DFT results

According to r²SCAN+rVV10, the reaction BuPO3H2 → O2P(OH)Bu* + H* (by O-H scission; BuPO3H2 = butylphosphonic acid) on disordered RuO2 layer on Ru(0001), with 3.8 OH per nm² (a model of ruthenium's native oxide) (1.57 nm² cell) (remark: one patch of a glass that a learned potential made) has a length of the new H-O bond in the product of 1.01 Å. According to r²SCAN+rVV10, the reaction aniline → NHPh* + H* (by N-H scission) on Al2O3 (amorphous, 7.2 surface F per nm²) (1.11 nm² periodic slab model) (remark: one patch of a glass that a learned potential made; the slab has a lower form) has a length of the new H-O bond in the product of 0.97 Å and a length of the new N-Al bond in the product of 1.80 Å. At the r²SCAN+rVV10 level, the reaction aniline → NHPh* + H* (by N-H scission, opening one of the surface's Si-O bonds) on a-SiO2 slab with 4.1 surface OH per nm² (1.45 nm² periodic slab model) (remark: one patch of a glass that a learned potential made; the slab has a lower form) shows a length of the new H-O bond in the product of 0.97 Å and a length of the new N-Si bond in the product of 1.72 Å. At the r²SCAN+rVV10 level, the reaction aniline → NHPh* + H* (by N-H scission) on Cu2O(100) with 5.6 bridging OH/nm² (model of native copper oxide) (1.43 nm² periodic slab model) shows a length of the new H-O bond in the product of 0.96 Å and a length of the new N-Cu bond in the product of 1.90 Å. According to r²SCAN+rVV10, the reaction C2H5S* → C2H4 + S* + H* at a full inhibitor layer of ethanethiol (bound by EtSH + OH* → C2H5S* + H2O; 3.3 per nm²) on amorphous HfO2 with 6.7 OH per nm² (1.19 nm² cell) (remark: one patch of a glass that a learned potential made; the reference surface relaxed to a lower form) has a length of the new H-O bond in the product of 0.97 Å. At the r²SCAN+rVV10 level, the reaction C3H9Si* + H2 → C3H10Si + H* at a full inhibitor layer of (dimethylamino)trimethylsilane (bound by SiMe3(NMe2) + H* → SiC3H9* + C2H7N; 3.9 per nm²) on a-Ta2O5 slab with 4.7 surface OH per nm² (1.27 nm² periodic slab model) (remark: one patch of a glass that a learned potential made; the slab has a lower form) shows a length of the new H-O bond in the product of 0.96 Å. According to r²SCAN+rVV10, the reaction RuO3(OH)* + H2 → RuHO2(OH)2* on TiN(111), with a full layer of O in the places of the next N, and H on one O in three, carrying the product of O-H* + RuO4 → O* and (RuO4·H)* (0.93 nm² periodic slab model) (remark: the reference surface relaxed to a lower form) has a length of the new H-O bond in the product of 0.97 Å and a length of the new Ru-H bond in the product of 1.55 Å. According to r²SCAN+rVV10, the reaction O-H* + RuO4 → O-RuO3(OH)* on OH-functionalized 4H-SiC(0001) with one group on each top-layer Si atom (0.98 nm² periodic slab model) (remark: on the hexagonally stacked one of this polytype's two terraces; the path was followed in a higher electronic state) has a length of the new H-O bond in the product of 0.98 Å and a length of the new Ru-O bond in the product of 2.06 Å.